rVV10 gives HfRuI6 [P-31m] (+1.5% biaxial strain in the (0001) plane) a lowest optical phonon at the zone centre (negative if imaginary) of -50.24 cm⁻¹.
When unstrained SiO2 (quartz, P3121) is measured, the thermal conductivity is 7.8 W/(m K), the thermal conductivity is 6.69 W/(m K) (single crystal, in the basal plane, approximate value) and the thermal conductivity is 13 W/(m K) (single crystal, along c, 298 K). r²SCAN predicts that alpha-quartz SiO₂ ((0001) biaxial strain, ε = -1%) has a lowest optical phonon at the zone centre (negative if imaginary) of 134.3 cm⁻¹, a mean lattice thermal conductivity at 300 K of 8.110 W/(m K), a lattice thermal conductivity across the c axis at 300 K of 6.087 W/(m K), a lattice thermal conductivity along the c axis at 300 K of 12.16 W/(m K) and a mean lattice thermal conductivity at 300 K with a single isotope of each element of 8.130 W/(m K).
r²SCAN predicts that orthorhombic YInS₃ [Pnma, No. 62] has a lowest optical phonon at the zone centre (negative if imaginary) of -42.67 cm⁻¹, a mean electronic relative permittivity of 7.232 and a long-wavelength refractive index (mean over directions) of 2.689.
r²SCAN predicts that orthorhombic ScGe [Cmcm, No. 63] has a lowest optical phonon at the zone centre (negative if imaginary) of 115.5 cm⁻¹, an electron-phonon coupling constant λ of 0.280 and an electrons' mean free path at 300 K of 8.135 nm.
r2SCAN+D3(BJ)-ATM predicts that LaZrPO6 [P312] has a lowest optical phonon at the zone centre (negative if imaginary) of 64.09 cm⁻¹, a mean electronic relative permittivity of 3.889, a long-wavelength refractive index (mean over directions) of 1.972 and a birefringence (extraordinary less ordinary index) of -0.110.
r²SCAN predicts that In7P5Sb2 [R3m] has a lowest optical phonon at the zone centre (negative if imaginary) of 23.89 cm⁻¹.
r²SCAN gives orthorhombic GaAl₂As₃ [Cmc2₁, No. 36] a lowest optical phonon at the zone centre (negative if imaginary) of 63.53 cm⁻¹, a mean lattice thermal conductivity at 300 K of 36.63 W/(m K) and a mean lattice thermal conductivity at 300 K with a single isotope of each element of 37.08 W/(m K).
SOGGA predicts that tetragonal ZnIn₂GeN₄ [I-42m, No. 121] has a lowest optical phonon at the zone centre (negative if imaginary) of 136.0 cm⁻¹.
optB88-vdW gives PdAg [P-6m2] a lowest optical phonon at the zone centre (negative if imaginary) of 76.75 cm⁻¹.
r²SCAN predicts that tetragonal Rb₃CdH₅ [I4/mcm, No. 140] ((001) biaxial strain, ε = +1.6%) has a lowest optical phonon at the zone centre (negative if imaginary) of 31.07 cm⁻¹, a mean electronic relative permittivity of 2.877, a long-wavelength refractive index (mean over directions) of 1.696 and a birefringence (extraordinary less ordinary index) of 0.021.
r²SCAN gives monoclinic Cu₂HgGeS₂Te₂ [C2, No. 5] (+2% equibiaxial strain in (010), other strain components zero) a lowest optical phonon at the zone centre (negative if imaginary) of 37.79 cm⁻¹.
GGA-PBEsol predicts that hexagonal SrHgSn [P6₃mc, No. 186] (under uniaxial strain of +2% in the [0001] direction) has a lowest optical phonon at the zone centre (negative if imaginary) of 48.54 cm⁻¹.